DFT results

r2SCAN meta-GGA gives NaAl2O2N (P63/mmc) a calculated direct band gap of 4.41 eV. r2SCAN meta-GGA gives orthorhombic AlSi₄C₄N (Pmn2₁) a heat of formation of -0.55 eV/atom.